Crystal  Symmetry  System  Theory  Remark  Result
V<sub>3</sub>TcO<sub>6</sub>  R3  -  r²SCAN+U  -  calculated density 5.59 g cm⁻³; decomposition energy (negative if stable) 17 meV per atom
YMg<sub>3</sub>BeB<sub>27</sub>  Cm  -  r²SCAN  -  magnetization M 0.00 μB per atom
AgCdAsS3  P4322  -  r²SCAN  -  formation energy -0.37 eV atom⁻¹
Al<sub>5</sub>Ta<sub>24</sub>Se<sub>49</sub>  Cm  -  r²SCAN+D4  -  calculated density 8.25 g cm⁻³; decomposition energy (negative if stable) 39 meV per atom; density of states at the Fermi level 0.28 per eV per atom
Cu<sub>6</sub>SbAsS<sub>8</sub>  P-42m  -  HSE06  -  calculated E<sub>gap</sub> with SO coupling 0.50 eV
Fe7Ge4  R-3m  -  r²SCAN  the magnetic order is undecided  largest atomic magnetic moment 2.99 μ_B; magnetization 0.00 T; abs(P(E<sub>F</sub>)) 0.00 %; energy by which FM order is favored over the best competing order -10 meV per magnetic atom
AgBi<sub>16</sub>Zr<sub>15</sub>O<sub>56</sub>  P1  -  r²SCAN  -  volume per atom 14.9 Å^3/atom
Y<sub>5</sub>InAs<sub>4</sub>  Cmcm  -  RPBE  -  H adsorption energy (RPBE) 0.80 eV
Sc<sub>5</sub>Pt<sub>2</sub>In<sub>4</sub> (111) surface  Pbam  -  r²SCAN  -  surface energy σ 1.41 J m-2
CsC6  P6/mmm  -  r²SCAN  -  magnetization M 0.00 μB per atom
MgBeS<sub>2</sub>  Pna2<sub>1</sub>  neutral Mg monovacancy  r²SCAN  -  vacancy-induced Δμ<sub>tot</sub> 2 μ_B
Ba3MgSn3  Pmmn  -  r²SCAN  -  magnetization M 0.00 μB per atom